Calculated properties

orthorhombic Tl₂PdO₂ (No. 36) by DFT-HSE06 (remark: doubtful: it relaxed to a cell whose proportions differ from the given one's by over 8%) → calculated minimum vertical band gap 1.607 eV, harmonic average of the effective mass of holes over crystal directions 0.684 m_e